Calculated properties

- ZnO:Mn (P6₃mc) with [Mn] = 5.9×10²⁰ cm⁻³ (1.39% of Zn sites), non-SOC calculation, ordered array of neutral impurities, host at its undoped r2SCAN lattice constants: TASK on r2SCAN geometries (remark: not checked against measurements) dopant scattering potential for electrons (rms matrix element times cell volume, between states 0.40 Å⁻¹ apart and 0.54 eV from the band edge) 33 eV Å³